DFT results

Compound	System	Functional	Remark	Result
isolated neutral Sb–Re atom pair	lowest-lying state found, classical elastic scattering, repulsive part of the interaction, vs. relative kinetic energy	scalar-relativistic r²SCAN	not checked against measurements	σMT(E = 100 eV) 5.68 Å²; σMT(E = 300 eV) 3.68 Å²; σMT(E = 1000 eV) 2.11 Å²; σMT(E = 3000 eV) 1.19 Å²
isolated neutral Zn–Cd atom pair	lowest-lying state found, classical elastic scattering, repulsive part of the interaction, vs. relative kinetic energy	scalar-relativistic r²SCAN	not checked against measurements	σMT(E = 100 eV) 4.43 Å²; σMT(E = 300 eV) 2.81 Å²; σMT(E = 1000 eV) 1.51 Å²; σMT(E = 3000 eV) 0.808 Å²
an isolated pair of neutral C and Fe atoms	lowest electronic state found, classical scattering by the repulsive part of the potential, by centre-of-mass energy	scalar-relativistic r²SCAN	not checked against measurements	σMT(E = 100 eV) 1.77 Å²; σMT(E = 300 eV) 1.05 Å²; σMT(E = 1000 eV) 0.490 Å²; σMT(E = 3000 eV) 0.201 Å²
isolated neutral H–Cl atom pair	lowest-lying state found, classical elastic scattering, repulsive part of the interaction, vs. relative kinetic energy	scalar-relativistic MP2	not checked against measurements	σMT(E = 100 eV) 0.730 Å²; σMT(E = 300 eV) 0.298 Å²; σMT(E = 1000 eV) 0.0833 Å²; σMT(E = 3000 eV) 0.0216 Å²
isolated neutral H–Pt atom pair	lowest-lying state found, classical elastic scattering, repulsive part of the interaction, vs. relative kinetic energy	scalar-relativistic CCSD(T)	not checked against measurements	σMT(E = 100 eV) 1.16 Å²; σMT(E = 300 eV) 0.592 Å²; σMT(E = 1000 eV) 0.232 Å²; σMT(E = 3000 eV) 0.0859 Å²
isolated neutral Be–O atom pair	lowest-lying state found, classical elastic scattering, repulsive part of the interaction, vs. relative kinetic energy	scalar-relativistic PBE0	not checked against measurements	σMT(E = 100 eV) 1.08 Å²; σMT(E = 300 eV) 0.459 Å²; σMT(E = 1000 eV) 0.159 Å²; σMT(E = 3000 eV) 0.0494 Å²
an isolated pair of neutral Mg and Tc atoms	lowest electronic state found, classical scattering by the repulsive part of the potential, by centre-of-mass energy	scalar-relativistic LDA	not checked against measurements	σMT(E = 100 eV) 3.55 Å²; σMT(E = 300 eV) 2.07 Å²; σMT(E = 1000 eV) 1.01 Å²; σMT(E = 3000 eV) 0.479 Å²
an isolated pair of neutral Ge atoms	lowest electronic state found, classical scattering by the repulsive part of the potential, by centre-of-mass energy	scalar-relativistic PBE0	not checked against measurements	σMT(E = 100 eV) 3.68 Å²; σMT(E = 300 eV) 2.34 Å²; σMT(E = 1000 eV) 1.32 Å²; σMT(E = 3000 eV) 0.678 Å²
isolated neutral He–Rh atom pair	lowest-lying state found, classical elastic scattering, repulsive part of the interaction, vs. relative kinetic energy	scalar-relativistic r²SCAN	not checked against measurements	σMT(E = 100 eV) 1.50 Å²; σMT(E = 300 eV) 0.790 Å²; σMT(E = 1000 eV) 0.333 Å²; σMT(E = 3000 eV) 0.119 Å²
an isolated pair of neutral Ca and Ru atoms	lowest electronic state found, classical scattering by the repulsive part of the potential, by centre-of-mass energy	scalar-relativistic MP2	not checked against measurements; far from CCSD(T), as second order isn't enough	σMT(E = 100 eV) 3.72 Å²; σMT(E = 300 eV) 2.38 Å²; σMT(E = 1000 eV) 1.32 Å²; σMT(E = 3000 eV) 0.656 Å²
an isolated pair of neutral C and W atoms	lowest electronic state found, classical scattering by the repulsive part of the potential, by centre-of-mass energy	scalar-relativistic LDA	not checked against measurements	σMT(E = 100 eV) 2.54 Å²; σMT(E = 300 eV) 1.56 Å²; σMT(E = 1000 eV) 0.784 Å²; σMT(E = 3000 eV) 0.368 Å²
isolated neutral I–Tl atom pair	lowest-lying state found, classical elastic scattering, repulsive part of the interaction, vs. relative kinetic energy	scalar-relativistic PBE0	not checked against measurements	σMT(E = 100 eV) 6.09 Å²; σMT(E = 300 eV) 4.01 Å²; σMT(E = 1000 eV) 2.34 Å²; σMT(E = 3000 eV) 1.30 Å²
isolated neutral Na–S atom pair	lowest-lying state found, classical elastic scattering, repulsive part of the interaction, vs. relative kinetic energy	scalar-relativistic LDA	not checked against measurements	σMT(E = 100 eV) 2.41 Å²; σMT(E = 300 eV) 1.35 Å²; σMT(E = 1000 eV) 0.617 Å²; σMT(E = 3000 eV) 0.244 Å²
isolated neutral H–C atom pair	lowest-lying state found, classical elastic scattering, repulsive part of the interaction, vs. relative kinetic energy	scalar-relativistic r²SCAN	not checked against measurements	σMT(E = 100 eV) 0.373 Å²; σMT(E = 300 eV) 0.128 Å²; σMT(E = 1000 eV) 0.0279 Å²
isolated neutral Li–Y atom pair	lowest-lying state found, classical elastic scattering, repulsive part of the interaction, vs. relative kinetic energy	scalar-relativistic MP2	not checked against measurements; less sure, as one determinant describes the pair poorly	σMT(E = 100 eV) 2.10 Å²; σMT(E = 300 eV) 1.04 Å²; σMT(E = 1000 eV) 0.429 Å²; σMT(E = 3000 eV) 0.156 Å²
isolated neutral O–Ag atom pair	lowest-lying state found, classical elastic scattering, repulsive part of the interaction, vs. relative kinetic energy	scalar-relativistic MP2	not checked against measurements	σMT(E = 100 eV) 2.75 Å²; σMT(E = 300 eV) 1.64 Å²; σMT(E = 1000 eV) 0.841 Å²; σMT(E = 3000 eV) 0.385 Å²
isolated neutral Si–Ca atom pair	lowest-lying state found, classical elastic scattering, repulsive part of the interaction, vs. relative kinetic energy	scalar-relativistic ωB97M-V	not checked against measurements	σMT(E = 100 eV) 3.35 Å²; σMT(E = 300 eV) 1.85 Å²; σMT(E = 1000 eV) 0.792 Å²; σMT(E = 3000 eV) 0.344 Å²
isolated neutral Be–Y atom pair	lowest-lying state found, classical elastic scattering, repulsive part of the interaction, vs. relative kinetic energy	scalar-relativistic LDA	not checked against measurements	σMT(E = 100 eV) 2.32 Å²; σMT(E = 300 eV) 1.21 Å²; σMT(E = 1000 eV) 0.520 Å²; σMT(E = 3000 eV) 0.203 Å²
isolated neutral Na–K atom pair	lowest-lying state found, classical elastic scattering, repulsive part of the interaction, vs. relative kinetic energy	scalar-relativistic CCSD(T)	not checked against measurements	σMT(E = 100 eV) 2.94 Å²; σMT(E = 300 eV) 1.49 Å²; σMT(E = 1000 eV) 0.683 Å²; σMT(E = 3000 eV) 0.277 Å²
isolated neutral B–Hg atom pair	lowest-lying state found, classical elastic scattering, repulsive part of the interaction, vs. relative kinetic energy	scalar-relativistic Hartree-Fock	not checked against measurements	σMT(E = 100 eV) 2.75 Å²; σMT(E = 300 eV) 1.60 Å²; σMT(E = 1000 eV) 0.773 Å²; σMT(E = 3000 eV) 0.349 Å²
isolated neutral Al–Co atom pair	lowest-lying state found, classical elastic scattering, repulsive part of the interaction, vs. relative kinetic energy	scalar-relativistic CCSD(T)	not checked against measurements; less sure, as one determinant describes the pair poorly	σMT(E = 100 eV) 2.82 Å²; σMT(E = 300 eV) 1.69 Å²; σMT(E = 1000 eV) 0.811 Å²; σMT(E = 3000 eV) 0.371 Å²
isolated neutral Cd–Sb atom pair	lowest-lying state found, classical elastic scattering, repulsive part of the interaction, vs. relative kinetic energy	scalar-relativistic r²SCAN	not checked against measurements	σMT(E = 100 eV) 5.44 Å²; σMT(E = 300 eV) 3.58 Å²; σMT(E = 1000 eV) 2.02 Å²; σMT(E = 3000 eV) 1.10 Å²
isolated neutral Be–Hg atom pair	lowest-lying state found, classical elastic scattering, repulsive part of the interaction, vs. relative kinetic energy	scalar-relativistic CCSD(T)	not checked against measurements	σMT(E = 100 eV) 2.65 Å²; σMT(E = 300 eV) 1.48 Å²; σMT(E = 1000 eV) 0.673 Å²; σMT(E = 3000 eV) 0.295 Å²
isolated neutral Al–P atom pair	lowest-lying state found, classical elastic scattering, repulsive part of the interaction, vs. relative kinetic energy	scalar-relativistic ωB97M-V	not checked against measurements	σMT(E = 100 eV) 2.72 Å²; σMT(E = 300 eV) 1.45 Å²; σMT(E = 1000 eV) 0.674 Å²; σMT(E = 3000 eV) 0.267 Å²
isolated neutral Tc–I atom pair	lowest-lying state found, classical elastic scattering, repulsive part of the interaction, vs. relative kinetic energy	scalar-relativistic ωB97M-V	not checked against measurements	σMT(E = 100 eV) 5.57 Å²; σMT(E = 300 eV) 3.55 Å²; σMT(E = 1000 eV) 1.95 Å²; σMT(E = 3000 eV) 1.06 Å²
isolated neutral N–Si atom pair	lowest-lying state found, classical elastic scattering, repulsive part of the interaction, vs. relative kinetic energy	scalar-relativistic ωB97M-V	not checked against measurements; the basis may hold a barely bound electron too tightly	σMT(E = 3000 eV) 0.156 Å²
an isolated pair of neutral Xe and Tl atoms	lowest electronic state found, classical scattering by the repulsive part of the potential, by centre-of-mass energy	scalar-relativistic Hartree-Fock	not checked against measurements	σMT(E = 100 eV) 6.39 Å²; σMT(E = 300 eV) 4.10 Å²; σMT(E = 1000 eV) 2.38 Å²; σMT(E = 3000 eV) 1.32 Å²
isolated neutral Rb–Sn atom pair	lowest-lying state found, classical elastic scattering, repulsive part of the interaction, vs. relative kinetic energy	scalar-relativistic LDA	not checked against measurements	σMT(E = 100 eV) 5.29 Å²; σMT(E = 300 eV) 3.25 Å²; σMT(E = 1000 eV) 1.80 Å²; σMT(E = 3000 eV) 0.946 Å²
an isolated pair of neutral He and Br atoms	lowest electronic state found, classical scattering by the repulsive part of the potential, by centre-of-mass energy	scalar-relativistic PBE0	not checked against measurements	σMT(E = 100 eV) 1.45 Å²; σMT(E = 300 eV) 0.713 Å²; σMT(E = 1000 eV) 0.263 Å²; σMT(E = 3000 eV) 0.0938 Å²
isolated neutral Li–Nb atom pair	lowest-lying state found, classical elastic scattering, repulsive part of the interaction, vs. relative kinetic energy	scalar-relativistic PBE0	not checked against measurements	σMT(E = 100 eV) 1.99 Å²; σMT(E = 300 eV) 1.02 Å²; σMT(E = 1000 eV) 0.438 Å²; σMT(E = 3000 eV) 0.163 Å²
isolated neutral Ba–Re atom pair	lowest-lying state found, classical elastic scattering, repulsive part of the interaction, vs. relative kinetic energy	scalar-relativistic LDA	not checked against measurements	σMT(E = 100 eV) 5.58 Å²; σMT(E = 300 eV) 3.73 Å²; σMT(E = 1000 eV) 2.18 Å²; σMT(E = 3000 eV) 1.23 Å²
an isolated pair of neutral K and Rh atoms	lowest electronic state found, classical scattering by the repulsive part of the potential, by centre-of-mass energy	scalar-relativistic LDA	not checked against measurements	σMT(E = 100 eV) 3.75 Å²; σMT(E = 300 eV) 2.38 Å²; σMT(E = 1000 eV) 1.31 Å²; σMT(E = 3000 eV) 0.645 Å²